First-principles data

formula, symmetry, case, theory, result
ordered TaSnS3.5Se0.5, No. 156, "arsenic incorporated on the sulfur sublattice (site 1 of 7), 1 of 28 replaced", HSE06+D3(BJ), D(E) averaged from about 0.4 eV below to about 0.4 eV above EF 0.257 states/eV per atom
cobalt hafnium silicide (Co2HfSi2), No. 139, "niobium incorporated on the silicon sublattice, 1 of 10 replaced", SCAN, D(E) averaged from about 0.4 eV below to about 0.4 eV above EF 0.542 states/eV per atom
Ir3Cu4Al3 intermetallic, No. 2, "zinc incorporated on the copper sublattice (next to 4 Al, 4 Cu and 3 Ir), 1 of 12 replaced", PBEsol, D(E) averaged from about 0.4 eV below to about 0.4 eV above EF 0.482 states/eV per atom
potassium sodium cadmium fluoride (K2NaCdF6), No. 87, "mercury incorporated on the cadmium sublattice, 1 of 4 replaced", r2SCAN+SOC, D(E) averaged from about 0.4 eV below to about 0.4 eV above EF 0.526 states/eV per atom
LaNiAl intermetallic, No. 14, -, vdW-DF-C09, D(E) averaged from about 0.4 eV below to about 0.4 eV above EF 0.603 states/eV per atom
CrB-type TaB, -, -, BEEF-vdW, D(E) averaged from about 0.4 eV below to about 0.4 eV above EF 0.212 states/eV per atom
CoPt4Ni3 intermetallic, No. 12, "neutral nickel-on-platinum antisite (next to 6 Ni and 6 Pt), supercell of 24 atoms", r2SCAN+rVV10, D(E) averaged from about 0.4 eV below to about 0.4 eV above EF 0.744 states/eV per atom; spin polarization near the Fermi level -53.72 %; net magnetic moment of the simulation cell (spin only) 17.62 μ_B; highest spin magnetic moment among all atomic sites 2.114 μ_B
CaMgZn2Al intermetallic, No. 119, "neutral vacant aluminum site, supercell of 25 atoms", r2SCAN, D(E) averaged from about 0.4 eV below to about 0.4 eV above EF 0.465 states/eV per atom
Nb3Mo3CN5, No. 156, "silicon incorporated on the carbon sublattice, 1 of 4 replaced", PBEsol, D(E) averaged from about 0.4 eV below to about 0.4 eV above EF 0.435 states/eV per atom
Mo3Ru intermetallic, No. 223, "copper incorporated on the ruthenium sublattice, 1 of 8 replaced", rMS-RPBEl, D(E) averaged from about 0.4 eV below to about 0.4 eV above EF 1.012 states/eV per atom
CaYSeS, No. 160, "neutral vacant selenium site, supercell of 28 atoms", PBEsol, D(E) averaged from about 0.4 eV below to about 0.4 eV above EF 0.367 states/eV per atom
La3N2S, No. 164, "neutral interstitial carbon, supercell of 24 atoms", HSE06, D(E) averaged from about 0.4 eV below to about 0.4 eV above EF 0.180 states/eV per atom
CaRuBi2O8, P2/m, "neutral Ca-on-Bi antisite, 24-atom cell", HSE12+SOC, D(E) averaged from about 0.4 eV below to about 0.4 eV above EF 0.106 states/eV per atom
zirconium niobium vanadium nitride (ZrNbVN), No. 99, -, MS-PBEl, D(E) averaged from about 0.4 eV below to about 0.4 eV above EF 0.806 states/eV per atom
Mg6Si2N, No. 225, "cadmium incorporated on the magnesium sublattice, 1 of 48 replaced", PBEsol, D(E) averaged from about 0.4 eV below to about 0.4 eV above EF 0.347 states/eV per atom
tantalum tungsten vanadium sulfide (Ta2WVS8), No. 25, -, r2SCAN+D3(BJ)-ATM, D(E) averaged from about 0.4 eV below to about 0.4 eV above EF 0.289 states/eV per atom; spin polarization near the Fermi level -15.07 %; highest spin magnetic moment among all atomic sites 1.320 μ_B